First-principles data

PET-OMat-S (machine-learned potential) gives GaAlN₂ [R3m, No. 160] (-1% equibiaxial strain in (0001)) a directionally averaged lattice thermal conductivity κ_L at room temperature of 145.7 W/(m·K), a lattice thermal conductivity perpendicular to the c axis at room temperature of 164.0 W/(m·K), a κ_ph ∥ c at room temperature of 109.1 W/(m·K) and a κ_l,avg (300 K, no isotope scattering) of 158.3 W/(m·K).
DFT-r2SCAN gives SnGe [Pmna, No. 53] (+2% strain applied along the [010] axis) an atomic volume of 29 Å3/atom.
DFT-r2SCAN gives CdSnBr₆ [R3̄, No. 148] a ΔH_f of -0.9 eV atom⁻¹.
DFT-PBEsol gives Zn2SnSiN4 [I-4] (remark: without LO-TO splitting) a highest Γ-point phonon frequency of 777 1/cm.
PET-MAD-S 1.6 (machine-learned potential) gives Nb₂GaC MAX phase (+2.4% biaxial (112̄0) strain at constant perpendicular cell length) an E(ε) − E(0) of 20.05 meV per atom and a mean in-plane stress (negative in compression) of 8.921 GPa.
DD-RSH-CAM gives Cs₂SeI₄ [I4/mmm, No. 139] (-1.2% equibiaxial strain in (001)) a calculated band gap of 3.5 eV.
mBEEF predicts that MgTi3N [Pm-3m] (on the lattice of MgZr3N) has a mean density of states in a window of roughly ±0.2 eV centred on E_F of 0.908 states/eV per atom.
DFT-r2SCAN predicts that MgZn₄Se₅ [I4̄, No. 82] has a cell parameter a of 9.045 angstrom, a c lattice constant of 5.726 angstrom, a ρ of 4.826 g cm⁻³, an avg. NN distance r_NN of 2.466 angstrom and a mean separation ⟨d⟩ between selenium and its 4 closest neighbors of 2.479 angstrom.
vdW-DF-C09 gives AuTlI₂Br₂ [C2/c, No. 15] a ΔH_f of -0.8 eV atom⁻¹.
MVS predicts that AuGeAs₂ [C2/m, No. 12] (-0.75% equibiaxial strain in (010)) has a calculated band gap of 0.0 eV.
Measurements on CuAl (body-centered orthorhombic) find a band gap of 0 eV (metallic, no gap). HISS gives CuAl [Pm-3m] a calculated band gap of 0.0 eV.
rVV10 predicts that VPtGe [P21/m] (+4.5% biaxial strain in the (100) plane) has a mean density of states in a window of roughly ±0.2 eV centred on E_F of 0.647 states/eV per atom.
DFT-HSE06 predicts that Ta₄WMoCu₂ [Amm2, No. 38] has a mean density of states in a window of roughly ±0.2 eV centred on E_F of 0.619 states/eV per atom.
DFT-r2SCAN predicts that SrInClBr₂ [P2₁/m, No. 11] (+2.4% biaxial (001) strain at constant perpendicular cell length) has a calculated band gap of 3.4 eV.
DFT-PBEsol gives Ti4Mo [I4/m] an atomic volume of 16 Å3/atom.
DFT-PBEsol gives Al₄NP₃ [P3m1, No. 156] an atomic volume of 18 Å3/atom.
PBE0 gives Rb4HgP2 [R-3m] a calculated band gap of 2.0 eV.
optB88-vdW predicts that VWS₂Se₂ [Cm, No. 8] has a mean density of states in a window of roughly ±0.2 eV centred on E_F of 0.534 states/eV per atom.
MACE-MPA-0 (machine-learned potential) predicts that LuTiAl₆ [P4/mmm, No. 123] has a lowest zone-centre optic mode frequency (negative when imaginary) of 123.7 1/cm.
DFT-r2SCAN gives ZnCN₂ [I4̄2d, No. 122] (remark: without LO-TO splitting) a highest Γ-point phonon frequency of 2109 1/cm.
DFT (LDA) gives TaRhIr₂ [P4/mmm, No. 123] a lowest zone-centre optic mode frequency (negative when imaginary) of 130.0 1/cm.
DFT-HSE06 gives LuY4 [I4/m] a mean density of states in a window of roughly ±0.2 eV centred on E_F of 1.465 states/eV per atom.
PET-OMat-S (machine-learned potential) predicts that BaCu₂In [R3̄m, No. 166] has a lowest zone-centre optic mode frequency (negative when imaginary) of 46.06 1/cm.
DFT-PBEsol gives PdNiGaAl [P4mm, No. 99] an electrical resistivity at 300 K of 11 μΩ-cm.